Computed values

r²SCAN gives a Zn atom (with a share of the trapped electrons; neighbours O at 2.00, 2.04 and 2.09 Å; nearest metal Zn at 2.60 Å; 4.53 Å from the defect) at interstitial H (charge -1; as a hydroxyl; nearest metals Zn at 2.5 Å, Zn at 2.5 Å, Zn at 2.5 Å, Zn at 2.6 Å and Zn at 3.1 Å) in amorphous InZnO_x (In/Zn = 1/5) (remark: a learned potential made the glass; it may ionize in a larger cell; metals trap two of the electrons, and in HSE06 such forms are almost never as stable as charge +1) a change in atomic-sphere s occupancy Δns (same atom, with the defect minus without) of 0.07.
r²SCAN gives a Zn atom (with a share of the trapped electrons; neighbours O at 2.00, 2.01 and 2.08 Å; nearest metal Zn at 2.39 Å; 2.55 Å from the defect) at interstitial H (charge -1; as a hydroxyl; nearest metals Ga at 2.4 Å, Zn at 2.5 Å, Zn at 3.1 Å, Ga at 3.1 Å and Zn at 3.2 Å) in amorphous Ga-Zn oxide (Ga:Zn = 2:1) (remark: a learned potential made the glass; it may ionize in a larger cell; metals trap two of the electrons) a change in atomic-sphere s occupancy Δns (same atom, with the defect minus without) of 0.10.